First-principles data

We ran Slack's formula on r2SCAN's elastic constants on Mg₃Ti₂O₅ (R3̄m, #166) and found that its lattice thermal conductivity at 300 K by Slack's formula is 71.2 W/(m K).